Computed values

| crystal | case | method | remark | result |
|---|---|---|---|---|
| fluorinated anatase TiO2(001), with 4.7 terminal F per nm² | surface O atom (bonded to 3 Ti; 1.9 Å below the surface's top heavy atom; one of 9 alike) | r²SCAN+rVV10 | the real surface's full reconstruction is left out | minimum bond distance r$_{min}$(O–Ti) 1.95 angstrom; longest O–Ti bond length 1.97 angstrom |
| O/TiN(111) (1 ML in bulk-continuation N sites, 1/3 of the O present as OH) | surface O atom (bonded to 3 Ti, and to Al of the adsorbate; level with the adsorbate-free surface's top heavy atom) beside reacted AlMe2(OiPr) (turned into C5H14AlO (with H from the slab, on O)), coverage 1.08 per nm² | r²SCAN+rVV10 | an idealized termination; other products may be lower | minimum bond distance r$_{min}$(O–Ti) 2.09 angstrom; longest O–Ti bond length 2.12 angstrom; oxygen–aluminum bond distance to the adsorbate 1.82 angstrom |